Simulation summary

r2SCAN run on rock salt MgO, interstitial S diffusion, path: the lowest for long-range travel, charge 0 (remark: a rival form or path lies close; not checked against measurements) finished: ΔP_min, lowest principal value of the transition-state elastic dipole tensor less the orientational average of the ground-state one (P > 0 for expansion) = -10.1 eV, intermediate principal component of the activation elastic dipole, saddle point minus orientation-averaged ground state (positive if it expands the crystal) = -3.2 eV, highest principal value of the activation elastic dipole tensor (saddle point minus orientation-averaged ground state, positive for expansion) = 13.0 eV
HSE06 run on BN (F-43m), Ge migration by the interstitial mechanism, path: the lowest for long-range travel, charge 0 (remark: not checked against measurements) finished: ΔP_min, lowest principal value of the transition-state elastic dipole tensor less the orientational average of the ground-state one (P > 0 for expansion) = -15.2 eV, intermediate principal component of the activation elastic dipole, saddle point minus orientation-averaged ground state (positive if it expands the crystal) = -1.4 eV, highest principal value of the activation elastic dipole tensor (saddle point minus orientation-averaged ground state, positive for expansion) = 13.3 eV
r2SCAN run on cubic Y2O3, interstitial Pt diffusion, path: the lowest for long-range travel, charge +2 (remark: a rival form or path lies close; not checked against measurements) finished: ΔP_min, lowest principal value of the transition-state elastic dipole tensor less the orientational average of the ground-state one (P > 0 for expansion) = -15.3 eV, intermediate principal component of the activation elastic dipole, saddle point minus orientation-averaged ground state (positive if it expands the crystal) = -2.6 eV, highest principal value of the activation elastic dipole tensor (saddle point minus orientation-averaged ground state, positive for expansion) = 8.1 eV
PBEsol run on cubic Sc2O3, diffusion of Sc-site Ge via Sc vacancies, path: the lowest for long-range travel, charge -2 (remark: a rival form or path lies close; not checked against measurements) finished: ΔP_min, lowest principal value of the transition-state elastic dipole tensor less the orientational average of the ground-state one (P > 0 for expansion) = -10.7 eV, intermediate principal component of the activation elastic dipole, saddle point minus orientation-averaged ground state (positive if it expands the crystal) = -2.9 eV, highest principal value of the activation elastic dipole tensor (saddle point minus orientation-averaged ground state, positive for expansion) = 7.0 eV
HSE06 run on rutile GeO2 (P42/mnm), Ta migration by the vacancy mechanism, path: the lowest for long-range travel along one line, on Ge's site, paired with a vacancy of Ge, charge -3 (remark: not checked against measurements) finished: ΔP_min, lowest principal value of the transition-state elastic dipole tensor less the orientational average of the ground-state one (P > 0 for expansion) = 3.1 eV, intermediate principal component of the activation elastic dipole, saddle point minus orientation-averaged ground state (positive if it expands the crystal) = 16.0 eV, highest principal value of the activation elastic dipole tensor (saddle point minus orientation-averaged ground state, positive for expansion) = 17.4 eV